Simulation summary

cadmium silicon arsenide in P3m1, #156, lattice parameters set to PbSiAs2 values / DFT-LDA / mean nearest-neighbor separation 2.459 Å / Cd-site bond length averaged over the 4 nearest neighbours 2.592 Å
HAlO2 in Pnma, #62, lattice parameters set to HGaO2 values / GGA-PBEsol / mean nearest-neighbor separation 1.418 Å / Al-site bond length averaged over the 6 nearest neighbours 1.977 Å
PbSnSeTe in P4/mmm, #123, +2% axial strain along [110] at fixed cross-section / GGA-PBEsol / mean nearest-neighbor separation 3.100 Å / distance from lead to the closest atom in its first coordination shell 3.100 Å / longest Pb bond length in the first coordination shell 3.178 Å
Li5CdAg6Sn4 in Fmm2, #42, -3% axial strain along [001] at fixed cross-section / GGA-PBE / mean nearest-neighbor separation 2.886 Å / distance from silver to the closest atom in its first coordination shell 2.869 Å / longest Ag bond length in the first coordination shell 3.061 Å